With r2SCAN meta-GGA, we obtain for the (111) facet of RhIn₂ (space group Fm3̄m) (d_slab = 10.9 Å) a nearest-neighbor distance averaged over all atoms of 2.716 angstrom, a distance between the top and bottom atomic planes of the slab of 8.920 angstrom and a minimum atomic pair distance r_min of 2.712 angstrom. Calculations on a neutral As-on-Mg antisite defect (AsMg) (12-fold site) in MgPd₄As₂ (space group P1) (cell size N_atoms = 28) with DFT (PBEsol) yield a density of states N(E) averaged over approximately E_F ± 0.4 eV of 0.417 states/eV per atom. With DFT (PBEsol), we obtain for Mn₅Co₆Ge (space group Immm) a density of states N(E) averaged over approximately E_F ± 0.4 eV of 0.655 states/eV per atom, a spin polarization ratio near the Fermi energy of 77.39 % and a largest atomic spin magnetic moment of 2.788 μB. With r2SCAN meta-GGA, we obtain for the (010) surface of Cu2GeS3 (space group Imm2) (22.1 Å film) a surface energy σ of 0.4 J/m^2. With DFT-LDA, we obtain for BaPt4B4 (space group I4/m) a density of states N(E) averaged over approximately E_F ± 0.4 eV of 0.235 states/eV per atom. With r2SCAN+D4+SOC, we obtain for Al incorporated on the In sublattice (AlIn) (site 1 of 4) in In₄GaP₂Sb₃ (space group P1) (site fraction 1/16) (remark: doubtful: it includes the strain energy of another functional's geometry) a substitution energy E_sub of -0.3 eV. Calculations on the (101) facet of La₄YGa₅ (space group P4/mmm) (d_slab = 3.6 Å) with HSE06 hybrid DFT (remark: doubtful: it includes the strain energy of another functional's geometry) yield a surface energy σ of 1.1 J/m^2. Calculations on the (112̄0) facet of NiTe (space group R3m) (d_slab = 20.7 Å) with optB88-vdW yield a density of states N(E) averaged over approximately E_F ± 0.2 eV of 0.598 states/eV per atom. With DFT (PBEsol), we obtain for a neutral Mo-on-Ti antisite defect (MoTi) in TiNbMo₂ (space group Fm3̄m) (cell size N_atoms = 32) a density of states N(E) averaged over approximately E_F ± 0.4 eV of 1.046 states/eV per atom. With DFT (PBEsol), we obtain for vanadium incorporated on the Cr sublattice in C40 CrSi₂ (space group P6₂22) (site fraction 1/9) (remark: doubtful: the moment doesn't fit the electron count, so bands are partly filled on this k-mesh) a net spin magnetisation per cell of 0.500 μB and a largest atomic spin magnetic moment of 0.104 μB. Calculations on the (110) facet of TaRh₄Al₅ (space group P4/mmm) (d_slab = 4.2 Å) with DFT (PBEsol) yield a work function of 4.6 eV. With r2SCAN meta-GGA, we obtain for HfNbN₂ (space group Pbcm) a density of states N(E) averaged over approximately E_F ± 0.4 eV of 0.293 states/eV per atom. Calculations on WMo3P6As2 (space group Cm) with PBEsol+DMFT yield a largest local d moment surviving at long times in the paramagnet of 0.066 μB, a largest instantaneous d-shell magnetic moment of 1.709 μB and a m*/m_band of 1.061. Calculations on Sn incorporated on the S sublattice (SnS) in stannite-type Cu₂ZnGeS₄ (site fraction 1/16) with r2SCAN+rVV10 yield a calculated electronic gap between occupied and empty levels of 0.000 eV. With DFT (PBEsol), we obtain for K₂MgGeS₄ (space group I4̄2m) a formation energy of -1.1 eV atom⁻¹. With BEEF-vdW, we obtain for a neutral In-on-Sc antisite defect (InSc) (site 2 of 2) in Sc₃InAl₂N₆ (space group C2/m) (supercell size: 36 atoms, reference: pure elements) (remark: doubtful: it includes the strain energy of another functional's geometry) a defect formation enthalpy ΔH_f of 5.0 eV. With r2SCAN+D3(BJ), we obtain for the (010) surface of Ag4Al3 (space group Cm) (5.9 Å film) a surface energy σ of 1.3 J/m^2. Calculations on the (010) facet of LaAuS₂ (space group C2/m) (d_slab = 6.9 Å) with PBEsol+D3(BJ) (remark: doubtful: it includes the strain energy of another functional's geometry) yield a surface energy σ of 0.9 J/m^2. With MACE-MPA-0 (machine-learned potential), we obtain for Pd incorporated on the Sn sublattice (PdSn) in fluorite-type PtSn₂ (site fraction 1/16) a substitution energy E_sub of -0.2 eV. Calculations on Nb₆WCN₆ (space group P3m1) with r2SCAN meta-GGA yield a formation energy of -1.1 eV atom⁻¹. Calculations on ZrUS₂Se₂ (space group Pmn2₁) with rev-vdW-DF2 yield a magnetic moment per atom of 0.3 μB/atom. Calculations on Au substituting for Rh (site 1 of 4) in Rh8Pt3 (space group C2/m) (1 in 24) with HSE06 hybrid DFT yield a density of states N(E) averaged over approximately E_F ± 0.4 eV of 1.044 states/eV per atom. With r2SCAN+rVV10, we obtain for the (010) facet of Cu₂ZnSiSSe₃ (space group Cm) (d_slab = 11.5 Å) a surface energy σ of 0.7 J/m^2. Calculations on the (112̄0) facet of ZrV₃C₄ (space group R3̄m) (d_slab = 6.0 Å) with r2SCAN+SOC yield a density of states N(E) averaged over approximately E_F ± 0.2 eV of 0.508 states/eV per atom. With MACE-MPA-0 (machine-learned potential), we obtain for Pd incorporated on the Si sublattice (PdSi) (12-fold site) in TiSi₂ (space group C2/c) (site fraction 1/20) a substitution energy E_sub of 0.0 eV. With r2SCAN meta-GGA, we obtain for B incorporated on the Ge sublattice (BGe) in HfGeO₄ (space group C2/c) (site fraction 1/4) a net spin magnetisation per cell of 1 μB and a largest atomic spin magnetic moment of 0.182 μB. Calculations on Sc₃Au₂Al₃Zn (space group Cm) with r2SCAN meta-GGA yield a ρ of 6.902 g cm⁻³, a nearest-neighbor distance averaged over all atoms of 2.663 angstrom, a lattice parameter a of 9.876 angstrom, a b of 4.406 angstrom, a lattice constant c of 8.471 angstrom and a lattice parameter β (conventional cell) of 118.2 °. Calculations on Si incorporated on the S sublattice (SiS) in 1T-HfS₂ (space group P3̄m1) (site fraction 1/18) with rVV10 (remark: doubtful) yield a net spin magnetisation per cell of 0.500 μB and a largest atomic spin magnetic moment of 0.169 μB. Calculations on the (110) facet of Zr₂Ni₂In (space group Cmmm) (d_slab = 7.5 Å) with DFT-LDA (remark: doubtful: it includes the strain energy of another functional's geometry) yield a surface energy σ of 2.1 J/m^2. With HSE06 hybrid DFT, we obtain for a neutral Ag-on-Au antisite (next to 8 Au and 4 Cu) in Au5Ag2Cu (space group C2/m) (32-atom cell, from the pure elements) (remark: doubtful: it includes the strain energy of another functional's geometry) a defect formation enthalpy ΔH_f of 0.0 eV. Calculations on the (010) surface of Co3Si (space group Cmcm) (7.3 Å film) with HSE06 hybrid DFT (remark: doubtful: it includes the strain energy of another functional's geometry) yield a surface energy σ of 1.0 J/m^2. Calculations on the (10-10) surface of MnCu4In (space group P63mc) (4.2 Å film) with HSE12 yield a calculated E_g of 0.0 eV.